Simulation summary

## BO* dissociation to B* and O* on the Mo(321) surface
optB88-vdW//rev-vdW-DF2 results
remark: not checked against measurements
reaction energy (each species adsorbed separately): 0.08 eV

## HN(CH3)2* → CH3NHCH2* + H* on Ru(0001)
r²SCAN+rVV10//rev-vdW-DF2 results
remark: not checked against measurements
reaction energy (each species adsorbed separately): -0.41 eV